{"compound": "Rh(η4-C4H6)Cp/purge/O2/purge/H2/purge sequence for thermal ALD of Rh on Rh(111)", "system": "doses: 10 Pa for 2 s then 100 Pa for 10 s then 100 Pa for 10 s, with 5 s purges", "method": "a mean-field microkinetic model on optB88-vdW//rev-vdW-DF2 (worse than guessing on published processes)", "remark": "this model missed its lab check; the precursor already loosens a ligand as it lands; the model has no sink for the precursor's carbon, so any that stays limits growth; no growth of Rh; that may be false, as this functional puts deposition too far uphill; not yet steady", "net areal density of Rh atoms added per cycle at 100 °C [atoms/nm²]": 0.050}
{"compound": "thermal ALD of RhSi on Si-terminated MnP-type RhSi(011) (axes b < a < c) from RhCp(CO)2, then SiH4, then H2", "system": "doses: 10 Pa for 2 s then 100 Pa for 10 s then 100 Pa for 10 s, with 5 s purges", "method": "a mean-field microkinetic model on r2SCAN+rVV10//rev-vdW-DF2 (worse than guessing on published processes)", "remark": "this model missed its lab check; the model has no sink for the precursor's carbon, so any that stays limits growth; no growth of RhSi; that may be false, as this functional puts deposition too far uphill", "net areal density of Rh atoms added per cycle at 200 °C [atoms/nm²]": 0.00, "net areal density of Si atoms added per cycle at 200 °C [atoms/nm²]": 0.00}